{"compound": "rhombohedral YOF", "space_group": "R-3m", "method": "hybrid DFT (HSE06)", "lattice thermal conductivity in its best direction at 300 K by the Boltzmann equation in HSE06 [W/(m K)]": 7.04}
{"compound": "tetragonal UNi2Si2", "space_group": "I4/mmm", "method": "DFT (r2SCAN)", "largest atomic moment [μB]": 2.13, "magnetisation [T]": 0.00, "size of the spin polarisation at Fermi level [%]": 0.00, "lead of parallel spins over the best other order [meV per magnetic atom]": -102}
{"compound": "HfTe2O8", "space_group": "P21", "method": "r2SCAN+rVV10", "shear modulus [GPa]": 86, "Young's modulus [GPa]": 211}
{"compound": "cubic ordered Sr0.25Ca0.75Te", "space_group": "Pm-3m", "method": "DFT (r2SCAN)", "shear modulus [GPa]": 25, "Young's modulus [GPa]": 62}
{"compound": "orthorhombic KTlRe2O8", "space_group": "Pmn21", "method": "DFT (r2SCAN)", "volume [Å³ per atom]": 17.4}
{"compound": "monoclinic Cs7Li4TlTa4O16", "space_group": "Pm", "method": "r2SCANh", "volume [Å³ per atom]": 20.2}
{"compound": "cubic LiTiRhSi", "space_group": "F-43m", "system": "temperature: 900, bands: hse06, carriers: holes, doping: 19", "method": "AMSET without the carriers' screening of phonons (r2SCAN's bands fitted to HSE06's, with spin-orbit coupling)", "mobility of holes at 900 K by AMSET [cm²/(V s)]": 9, "mobility of holes at 900 K by AMSET along the second-best axis [cm²/(V s)]": 9, "share of polar phonons in the pure crystal's scattering of holes at 900 K [%]": 91, "rate at which polar phonons scatter holes in the pure crystal at 900 K [per ps]": 140.3, "mobility with 10¹⁹ holes per cm³ at 900 K by AMSET [cm²/(V s)]": 8, "conductivity with 10¹⁹ holes per cm³ at 900 K by AMSET [S/cm]": 13}
{"compound": "orthorhombic Ag2CdGeS4", "space_group": "Pna21", "method": "DFT (r2SCAN)", "bulk modulus [GPa]": 59}
{"compound": "tetragonal LiMnAg", "space_group": "P4/nmm", "method": "DFT (r2SCAN)", "theoretical band gap [eV]": 0.00}
{"compound": "orthorhombic Li5MgPd3GeSb2", "space_group": "Imm2", "method": "r2SCAN+rVV10", "net moment [μB per atom]": 0.00}
{"compound": "monoclinic Sr2Si5N8", "space_group": "Cc", "system": "temperature: 300", "method": "Boltzmann equation in r2SCAN", "mean width of the phonons, as a share of their frequency, at 300 K by the Boltzmann equation in r2SCAN [%]": 0.78, "share of the lattice thermal conductivity that is tunnelling between modes at 300 K by the Boltzmann equation in r2SCAN [%]": 4.94}
{"compound": "hexagonal AlNbO3", "space_group": "P-6m2", "method": "hybrid DFT (HSE06)", "theoretical least direct gap [eV]": 2.49}